DFT results

According to DFT-PBEsol, a (100) slab of intermetallic MnFeCo (I4mm) (7.0 Å film) has a density of states within about 0.2 eV of the Fermi level of 1.230 states/eV per atom and a spin polarisation near the Fermi level of -3.48 %.
At the DFT-PBE level, a (11$\bar{2}$0) slab of PbGe$_{3}$ (lead germanide) (P3m1) (10.5 Å film) shows a density of states within about 0.2 eV of the Fermi level of 0.309 states/eV per atom.
According to DFT-PBEsol, intermetallic HfWNi$_{4}$ (C2/m) has a density of states within about 0.2 eV of the Fermi level of 0.489 states/eV per atom.
According to DFT-PBE, a (10$\bar{1}$0) slab of MnNbC$_{2}$ (manganese niobium carbide) (P6$_{3}$/mmc) (4.9 Å film) (remark: doubtful) has a density of states within about 0.2 eV of the Fermi level of 0.677 states/eV per atom.
According to DFT-PBE, the (010) surface of FeB-type YNi (Pnma) (10.3 Å film) has a density of states within about 0.2 eV of the Fermi level of 0.721 states/eV per atom.
At the DFT-PBEsol level, a (100) slab of HfNiSi$_{2}$ (hafnium nickel silicide) (Pmn2$_{1}$) (7.7 Å film) shows a density of states within about 0.2 eV of the Fermi level of 0.380 states/eV per atom.
At the optB88-vdW level, PtSeTe (P3m1) shows a density of states within about 0.2 eV of the Fermi level of 0.304 states/eV per atom.
At the rSCAN level, a (110) slab of ZrNbCN (P4/mmm) (4.6 Å film) shows a density of states within about 0.2 eV of the Fermi level of 0.403 states/eV per atom.
At the DFT-PBE level, a (11$\bar{2}$0) slab of WC-type MoN (4.3 Å film) shows a density of states within about 0.2 eV of the Fermi level of 0.748 states/eV per atom.
At the DFT-PBEsol level, a (001) slab of ZrTa$_{2}$C$_{3}$ (zirconium tantalum carbide) (I4/mmm) (13.5 Å film) shows a density of states within about 0.2 eV of the Fermi level of 0.341 states/eV per atom.
At the DFT-PBE level, intermetallic KLaAl$_{8}$ (C2/m) (remark: doubtful) shows a density of states within about 0.2 eV of the Fermi level of 0.265 states/eV per atom.
At the DFT-PBE level, MgAgAs-type YAuPb shows a density of states within about 0.2 eV of the Fermi level of 0.073 states/eV per atom.
According to PBEsol+D3(BJ), the (100) surface of MgGaN (P4/nmm) (7.9 Å film) has a density of states within about 0.2 eV of the Fermi level of 0.184 states/eV per atom.
At the DFT-r2SCAN level, a (100)-oriented film of intermetallic Al$_{2}$Cu (about 9 Å thick) shows a density of states within about 0.2 eV of the Fermi level of 0.266 states/eV per atom.
At the DFT-PBEsol level, TiCrC$_{2}$ (titanium chromium carbide) (R$\bar{3}$m) shows a density of states within about 0.2 eV of the Fermi level of 0.473 states/eV per atom and a mean Fermi velocity of 2.908 10⁵ m/s.
According to vdW-DF-cx, the (001) surface of CoB (Pnma) (7.8 Å film) has a density of states within about 0.2 eV of the Fermi level of 0.719 states/eV per atom.
At the DFT-PBEsol level, the (001) surface of β-tin Si (I41/amd) (4.6 Å film) (remark: doubtful) shows a density of states within about 0.2 eV of the Fermi level of 0.364 states/eV per atom.
At the DFT-PBEsol level, a (110) slab of intermetallic Fe$_{2}$CoNi (Pmmm) (8.2 Å film) shows a density of states within about 0.2 eV of the Fermi level of 1.141 states/eV per atom, a spin polarisation near the Fermi level of -70.85 % and a largest spin moment on one atom of 2.833 μB.
According to DFT (LDA), a (100) slab of CaPd$_{2}$Si$_{2}$ (calcium palladium silicide) (I4/mmm) (4.2 Å film) (remark: doubtful) has a density of states within about 0.2 eV of the Fermi level of 0.658 states/eV per atom.
At the DFT-PBE level, a (110) film of Co (about 8 Å thick, with Ir for the outermost Co) shows a density of states within about 0.2 eV of the Fermi level of 1.400 states/eV per atom, a spin polarisation near the Fermi level of -34.72 % and a largest spin moment on one atom of 1.787 μB.
At the DFT-PBEsol level, a (101) slab of Ni$_{2}$TlS$_{2}$ (nickel thallium sulfide) (I4/mmm) (3.6 Å film) shows a density of states within about 0.2 eV of the Fermi level of 0.610 states/eV per atom.
At the optB86b-vdW level, Ti$_{2}$CrN$_{3}$ (titanium chromium nitride) (Immm) shows a density of states within about 0.2 eV of the Fermi level of 0.362 states/eV per atom, a spin polarisation near the Fermi level of -23.46 % and a largest spin moment on one atom of 2.031 μB.
According to DFT-PBEsol, GeBi2Se2Te2 (R-3m) (remark: doubtful) has a density of states within about 0.2 eV of the Fermi level of 0.146 states/eV per atom.
At the DFT (LDA) level, AuCu3-type YIn3 (Pm-3m) shows a density of states within about 0.2 eV of the Fermi level of 0.467 states/eV per atom.
According to DFT-PBEsol, Si2GeSn (P3m1) has a density of states within about 0.2 eV of the Fermi level of 0.121 states/eV per atom.
At the rev-vdW-DF2 level, a 2D sheet of CdI2-type FeBr$_{2}$ (4 layers) shows a density of states within about 0.2 eV of the Fermi level of 0.940 states/eV per atom, a spin polarisation near the Fermi level of -100 % and a largest spin moment on one atom of 3.452 μB.
At the DFT (LDA) level, a (001) slab of TiSe (titanium selenide) (Pnma) (9.4 Å film) shows a density of states within about 0.2 eV of the Fermi level of 1.181 states/eV per atom.
According to DFT-PBE, HfPtSi$_{2}$ (hafnium platinum silicide) (Pmn2$_{1}$) has a density of states within about 0.2 eV of the Fermi level of 0.302 states/eV per atom.
According to DFT-r2SCAN, a (001) slab of intermetallic CoNi$_{4}$ (C2/m) (15.7 Å film) has a density of states within about 0.2 eV of the Fermi level of 1.178 states/eV per atom, a spin polarisation near the Fermi level of -75.94 % and a largest spin moment on one atom of 1.903 μB.
According to RPBE+D3, InGaNAs (P3m1) has a density of states within about 0.2 eV of the Fermi level of 0.297 states/eV per atom.
At the DFT-PBEsol level, a (110) slab of TaIrSi$_{2}$ (tantalum iridium silicide) (Pmn2$_{1}$) (10.0 Å film) shows a density of states within about 0.2 eV of the Fermi level of 0.472 states/eV per atom.
At the DFT-PBE level, a (110) slab of intermetallic ZrCrRu$_{2}$ (P4/mmm) (4.5 Å film) shows a density of states within about 0.2 eV of the Fermi level of 1.242 states/eV per atom, a spin polarisation near the Fermi level of 43.10 % and a largest spin moment on one atom of 2.367 μB.